1. tetragonal K₃V(O₂)₄ [No. 121]: r2SCAN largest shear component of the piezoelectric tensor d_ij 30.1 pC/N